Computed values

We ran r²SCAN on Ta3BN (space group #62) and found that its magnetic moment is 0.00 Bohr magnetons per atom.
We ran r²SCAN on RbSrF3 (space group #148) and found that its mean atomic volume is 21.7 Å^3/atom.
When Eu2BrClF2 (space group #129) is calculated with r²SCAN, the volumetric mass density is 6.17 g/cc, the formation energy with respect to competing phases is 1 meV per atom and the E_coh is 4.85 eV per atom.
When ZrS2I2 (space group #12) is calculated with rev-vdW-DF2, the magnetic moment is 0.00 Bohr magnetons per atom.
When V3AsTe3 (space group #176) is calculated with the learned potential PET-OMATPES, at its own relaxed structure and not DFT's, the volume after relaxation with a machine learning potential is 25.21 Å^3/atom, the E_f (MLIP energies, MLIP-relaxed geometries) is -0.572 eV per atom and the ML-potential decomposition energy (negative if stable, all structures relaxed with the same potential) is 27 meV per atom.
When PdGeO3 (space group #51) is calculated with r2SCAN+rVV10, the formation energy from the elements is -1.21 eV per atom.
We ran LAK on β-BaZn2P2 and found that its computed energy gap is 0.46 eV.
When AsTeO4F (space group #85) is calculated with r2SCAN+D4, the magnetic moment is 0.00 Bohr magnetons per atom.